{"compound": "a Ge dangling bond (backed by two Ge and one Si) near the interface of SiO2 on relaxed Si0.25Ge0.75(001)", "system": "0.5 Å into the Si0.25Ge0.75 from interface 2, total charge 0, reaction: Ge• + HCl → Ge-Cl + H", "method": "HSE06 hybrid DFT", "remark": "one path at one site in one model; the released atom ends up bonded, not free; an end point may not be fully relaxed; not checked against measurements", "energy of the final state relative to the neutral dangling bond alone and HCl in the gas [eV]": 0.01}